Computed values

Formula	Space group	Functional	Result
Mo2Ta2W3	R-3m	HSE12s	D(E) averaged from about 0.2 eV below to about 0.2 eV above EF 0.319 states/eV per atom
RhC6N6H3	P-31m	DFT-PBEsol	directionally averaged hole effective mass (harmonic mean) 2.729 m_e